| Compound | Case | Functional | Remark | Result |
|---|---|---|---|---|
| an isolated pair of neutral Ni and Bi atoms | lowest electronic state found, classical scattering by the repulsive part of the potential, Ni striking Bi at rest, by laboratory energy | scalar-relativistic r²SCAN | not checked against measurements | nuclear stopping cross section (at 128 eV) 206 eV Å²; nuclear stopping cross section (at 384 eV) 402 eV Å²; nuclear stopping cross section (at 1281 eV) 753 eV Å²; nuclear stopping cross section (at 3843 eV) 1250 eV Å² |
| an isolated pair of neutral He and W atoms | lowest electronic state found, classical scattering by the repulsive part of the potential, W striking He at rest, by laboratory energy | scalar-relativistic r²SCAN | not checked against measurements | nuclear stopping cross section (at 4693 eV) 340 eV Å²; nuclear stopping cross section (at 14079 eV) 531 eV Å²; nuclear stopping cross section (at 46930 eV) 761 eV Å²; nuclear stopping cross section (at 140790 eV) 918 eV Å² |
| Ag–Hf pair (neutral atoms, isolated) | lab energies for Hf on stationary Ag, classical scattering off the repulsive wall of the lowest electronic state found | scalar-relativistic r²SCAN | not checked against measurements | nuclear stopping cross section (at 265 eV) 626 eV Å²; nuclear stopping cross section (at 796 eV) 1240 eV Å²; nuclear stopping cross section (at 2655 eV) 2430 eV Å²; nuclear stopping cross section (at 7964 eV) 4140 eV Å² |
| Mn–Te pair (neutral atoms, isolated) | lab energies for Te on stationary Mn, classical scattering off the repulsive wall of the lowest electronic state found | scalar-relativistic r²SCAN | not checked against measurements | nuclear stopping cross section (at 332 eV) 639 eV Å²; nuclear stopping cross section (at 997 eV) 1190 eV Å²; nuclear stopping cross section (at 3323 eV) 2080 eV Å²; nuclear stopping cross section (at 9968 eV) 3280 eV Å² |
| As–Lu pair (neutral atoms, isolated) | lab energies for Lu on stationary As, classical scattering off the repulsive wall of the lowest electronic state found | scalar-relativistic r²SCAN | not checked against measurements | nuclear stopping cross section (at 334 eV) 648 eV Å²; nuclear stopping cross section (at 1001 eV) 1240 eV Å²; nuclear stopping cross section (at 3335 eV) 2340 eV Å²; nuclear stopping cross section (at 10006 eV) 3930 eV Å² |
| N–Cr pair (neutral atoms, isolated) | lab energies for N on stationary Cr, classical scattering off the repulsive wall of the lowest electronic state found | scalar-relativistic r²SCAN | not checked against measurements | nuclear stopping cross section (at 127 eV) 79.8 eV Å²; nuclear stopping cross section (at 381 eV) 144 eV Å²; nuclear stopping cross section (at 1269 eV) 227 eV Å²; nuclear stopping cross section (at 3808 eV) 278 eV Å² |
| an isolated pair of neutral Ni and Ru atoms | lowest electronic state found, classical scattering by the repulsive part of the potential, Ru striking Ni at rest, by laboratory energy | scalar-relativistic r²SCAN | not checked against measurements | nuclear stopping cross section (at 272 eV) 473 eV Å²; nuclear stopping cross section (at 817 eV) 916 eV Å²; nuclear stopping cross section (at 2722 eV) 1740 eV Å²; nuclear stopping cross section (at 8166 eV) 2860 eV Å² |
| Cr–Rh pair (neutral atoms, isolated) | lab energies for Cr on stationary Rh, classical scattering off the repulsive wall of the lowest electronic state found | scalar-relativistic r²SCAN | not checked against measurements | nuclear stopping cross section (at 151 eV) 246 eV Å²; nuclear stopping cross section (at 452 eV) 479 eV Å²; nuclear stopping cross section (at 1505 eV) 913 eV Å²; nuclear stopping cross section (at 4516 eV) 1440 eV Å² |
| Zr–Rh pair (neutral atoms, isolated) | lab energies for Zr on stationary Rh, classical scattering off the repulsive wall of the lowest electronic state found | scalar-relativistic r²SCAN | not checked against measurements | nuclear stopping cross section (at 189 eV) 415 eV Å²; nuclear stopping cross section (at 566 eV) 841 eV Å²; nuclear stopping cross section (at 1886 eV) 1650 eV Å²; nuclear stopping cross section (at 5659 eV) 2620 eV Å² |
| Na–Pt pair (neutral atoms, isolated) | lab energies for Pt on stationary Na, classical scattering off the repulsive wall of the lowest electronic state found | scalar-relativistic r²SCAN | not checked against measurements | nuclear stopping cross section (at 949 eV) 651 eV Å²; nuclear stopping cross section (at 2846 eV) 1200 eV Å²; nuclear stopping cross section (at 9486 eV) 2060 eV Å²; nuclear stopping cross section (at 28457 eV) 3090 eV Å² |
| an isolated pair of neutral Sn and Sb atoms | lowest electronic state found, classical scattering by the repulsive part of the potential, Sn striking Sb at rest, by laboratory energy | scalar-relativistic r²SCAN | not checked against measurements | nuclear stopping cross section (at 197 eV) 547 eV Å²; nuclear stopping cross section (at 592 eV) 1080 eV Å²; nuclear stopping cross section (at 1975 eV) 2050 eV Å²; nuclear stopping cross section (at 5925 eV) 3310 eV Å² |
| an isolated pair of neutral He and Se atoms | lowest electronic state found, classical scattering by the repulsive part of the potential, Se striking He at rest, by laboratory energy | scalar-relativistic r²SCAN | not checked against measurements | nuclear stopping cross section (at 2073 eV) 260 eV Å²; nuclear stopping cross section (at 6219 eV) 386 eV Å²; nuclear stopping cross section (at 20730 eV) 481 eV Å²; nuclear stopping cross section (at 62190 eV) 521 eV Å² |
| He–N pair (neutral atoms, isolated) | lab energies for He on stationary N, classical scattering off the repulsive wall of the lowest electronic state found | scalar-relativistic r²SCAN | not checked against measurements | nuclear stopping cross section (at 129 eV) 25.4 eV Å²; nuclear stopping cross section (at 386 eV) 33.9 eV Å²; nuclear stopping cross section (at 1286 eV) 33.7 eV Å²; nuclear stopping cross section (at 3857 eV) 24.6 eV Å² |
| an isolated pair of neutral Nb and Rh atoms | lowest electronic state found, classical scattering by the repulsive part of the potential, Nb striking Rh at rest, by laboratory energy | scalar-relativistic r²SCAN | not checked against measurements | nuclear stopping cross section (at 190 eV) 420 eV Å²; nuclear stopping cross section (at 571 eV) 850 eV Å²; nuclear stopping cross section (at 1903 eV) 1670 eV Å²; nuclear stopping cross section (at 5708 eV) 2680 eV Å² |
| Be–Ga pair (neutral atoms, isolated) | lab energies for Be on stationary Ga, classical scattering off the repulsive wall of the lowest electronic state found | scalar-relativistic r²SCAN | not checked against measurements | nuclear stopping cross section (at 113 eV) 42.7 eV Å²; nuclear stopping cross section (at 339 eV) 67.3 eV Å²; nuclear stopping cross section (at 1129 eV) 93.8 eV Å²; nuclear stopping cross section (at 3388 eV) 110 eV Å² |
| Ga–Rb pair (neutral atoms, isolated) | lab energies for Rb on stationary Ga, classical scattering off the repulsive wall of the lowest electronic state found | scalar-relativistic r²SCAN | not checked against measurements | nuclear stopping cross section (at 223 eV) 468 eV Å²; nuclear stopping cross section (at 668 eV) 841 eV Å²; nuclear stopping cross section (at 2226 eV) 1540 eV Å²; nuclear stopping cross section (at 6677 eV) 2420 eV Å² |